Calculated properties

formula, symmetry, system, functional, remark, result
zinc-blende GaP, "F-43m, No. 216", "gallium antisite on the phosphorus site, charge +1, spin 3/2, about Td symmetry, nucleus: Ga with 4 P at 2.35 to 2.37 Å, 5.97 Å from the atom with the most spin, mean of 12 alike", r2SCAN on HSE06 geometries, the ground state is unsure, site spin magnetisation (Voronoi-cell integration) 0.017 electrons
monoclinic O2Zr, -, "chlorine-niobium pair (Cl_O–Nb_Zr), charge -1, spin 1/2, on the O site with 3 Zr at a mean 2.09 Å, about C1 symmetry, nucleus: Zr with 6 O at 2.03 to 2.26 Å and 1 Cl at 2.61 Å, 3.62 Å from the atom with the most spin", DD-PBE0 on HSE06 geometries, -, site spin magnetisation (Voronoi-cell integration) 0.002 electrons
C, "Fd-3m, No. 227", "oxygen-tin pair (O_C–Sn_C), charge +1, spin 1/2, about Cs symmetry, nucleus: Sn with 1 O at 1.88 Å and 5 C at 1.88 to 2.58 Å, part of the defect, 2.61 Å from the atom with the most spin", HSE06 hybrid DFT, -, site spin magnetisation (Voronoi-cell integration) 0.014 electrons; PAW-sphere s spin population of the atom -0.002 electrons; p-projected spin magnetization within the atom's PAW sphere 0.001 electrons; d-projected spin magnetization within the atom's PAW sphere 0.013 electrons; atomic f spin population ρf (PAW sphere) 0.006 electrons
α-Al2O3, "R-3c, No. 167", "yttrium-zirconium pair (Y_Al–Zr_Al), charge -1, spin 1, about C1 symmetry, nucleus: Y with 6 O at 2.10 to 2.30 Å, part of the defect, 2.7 Å from the atom with the most spin", DD-PBE0 on HSE06 geometries, -, site spin magnetisation (Voronoi-cell integration) 0.303 electrons